First-principles data

HSEsol predicts that intermetallic ZrAuGa [P63mc, no. 186] has a computed electronic band gap of 0.00 eV.
GW (G0W0@r²SCAN) gives B5P2AsBi2 [C2, no. 5] (under 20 GPa) a computed electronic band gap of 1.47 eV.
rVV10 predicts that Sn3PtS6Se2 [P3m1, no. 156] (+2.4% uniaxial strain parallel to [11-20]) has a computed electronic band gap of 0.00 eV.
Experiment gives CuGaSe2 (I-42d) a band gap of 1.63 eV. TASK predicts that copper gallium selenide (CuGaSe2) [R-3m, no. 166] has a computed electronic band gap of 0.91 eV.
PBEsol+DMFT predicts that ruthenium oxide (Ru2O3) [C2/c, no. 15] (constrained to the Nb2O3 lattice) has a computed electronic band gap of 0.00 eV.
optPBE-vdW predicts that scandium tin oxide (ScSnO2) [C2/m, no. 12] has a computed electronic band gap of 0.00 eV.
DFT-LDA predicts that cesium lithium sulfide (CsLiS) [P63/mmc, no. 194] has a computed electronic band gap of 2.22 eV.
DFT-LDA gives indium gallium yttrium nitride (InGaY4N6) [Cm, no. 8] a computed electronic band gap of 1.04 eV.
rev-vdW-DF2 predicts that TiMo5CuAg [Pmm2] has a computed electronic band gap of 0.00 eV.
mBEEF gives La3YO [Pm-3m] a computed electronic band gap of 0.00 eV.
DFT (PBEsol) gives lead bismuth vanadium oxide (PbBiVO5) [P-1, no. 2] (-1.5% uniaxial strain parallel to [001]) a computed electronic band gap of 2.70 eV.
HSEsol+SOC gives intermetallic ZrAuZn2 [Fm-3m, no. 225] (constrained to the TiAuZn2 lattice) a computed electronic band gap of 0.00 eV.